{"formula": "tetragonal Nb8Mn", "sg": "I4/mmm, No. 139", "xc": "GFN1-xTB (tight binding)", "c44 [GPa]": 53.53, "VRH Poisson's ratio": 0.323, "polycrystalline longitudinal elastic wave velocity vl [km/s]": 4.312, "speed of sound (shear waves, polycrystal) [km/s]": 2.204, "θD from elastic constants [K]": 280.3}
{"formula": "Lu2Cr2C3", "sg": "C2/m", "case": "+0.8% biaxial strain in the (100) plane", "xc": "DFT (r2SCAN)", "longest Lu–neighbour distance in the first coordination sphere [angstrom]": 2.558, "strain perpendicular to the (100) plane [%]": -0.850}
{"formula": "monoclinic SnMo3SSe7", "sg": "Pm, No. 6", "case": "on the lattice of VMo3SSe7", "xc": "rev-vdW-DF2", "near-Fermi-level density of states (DOS, window half-width ≈ 0.4 eV) [states/eV per atom]": 0.238}
{"formula": "monoclinic Fe5Ge2", "sg": "C2/m, No. 12", "case": "spins ferromagnetic", "xc": "DFT (r2SCAN)", "net magnetization [μB/atom]": 1.86}
{"formula": "Ru6BSi2", "sg": "P-62m", "xc": "PET-OMat-S (machine-learned potential)", "remark": "without LO-TO splitting", "highest optical phonon frequency at Γ [cm-1]": 631}
{"formula": "monoclinic RePtS2Se2", "sg": "Cm, No. 8", "xc": "HSE06+D3(BJ)", "near-Fermi-level density of states (DOS, window half-width ≈ 0.2 eV) [states/eV per atom]": 0.475}
{"formula": "C6Cl4O2", "sg": "P21/c", "case": "+0.75% biaxial strain in the (001) plane", "xc": "HSE06+D3", "theoretical band gap Eg [eV]": 2.59}
{"formula": "orthorhombic Sc8AsP5Te2", "sg": "Immm, No. 71", "xc": "hybrid DFT (HSE06)", "near-Fermi-level density of states (DOS, window half-width ≈ 0.4 eV) [states/eV per atom]": 0.226}
{"formula": "Mn2CrSe4", "sg": "P-42m", "xc": "rev-vdW-DF2", "remark": "doubtful: the run may have ended in a false, metastable or unconverged electronic or spin state", "net magnetization [μB/atom]": 1.02}
{"formula": "rhombohedral ZnIn2SnO6", "sg": "R3, No. 146", "xc": "TASK", "theoretical lowest direct bandgap [eV]": 2.908}
{"formula": "orthorhombic Cu2SnGeO6", "sg": "Pmm2, No. 25", "case": "-1% biaxial strain in the (001) plane", "xc": "r²SCAN+D3(BJ)", "mean atomic volume [Å³/atom]": 11.7}
{"formula": "Ir4N", "sg": "Pm-3m", "xc": "DFT (r2SCAN)", "theoretical band gap Eg [eV]": 0.00}